| formula | symmetry | functional | calculated band-gap energy [eV] |
|---|---|---|---|
| Fr2LiMoBr6 | Fm-3m | DFT-HSE06 | 2.98 |
| K2CdCl4 | Pbam | r2SCAN+rVV10 | 4.26 |
| Ba7AsS5 | Cmcm | DFT-HSE06 | 0.00 |
| CrSnSbO6 | P42nm | DFT-HSE06 | 3.58 |
| Cs2Cu2PaS4 | C2/m | r2SCAN+rVV10 | 0.18 |
| CeRhC2 | P43 | DFT-r2SCAN | 0.00 |
| ordered Mg0.5Zn0.5Se | Pnma | r2SCAN+rVV10 | 2.60 |
| RbCr2F12 | P1 | DFT-HSE06 | 0.10 |
| Li3CeY2Se6 | C2/m | DFT-r2SCAN | 0.77 |
| Sr2YFe3O8 | P4/mmm | DFT-HSE06 | 2.55 |
| Mg3In2Se6 | R3 | DFT-HSE06 | 2.00 |
| Pd2HfSn | P4/mmm | DFT-r2SCAN | 0.00 |
| Bi3PdO7 | C2221 | DFT-HSE06 | 0.00 |
| BiFeSe | Pbca | DFT-r2SCAN | 0.00 |
| ThV4O12 | I41/acd | DFT-r2SCAN | 3.12 |
| Y2SnI2 | P-3m1 | DFT-HSE06 | 0.24 |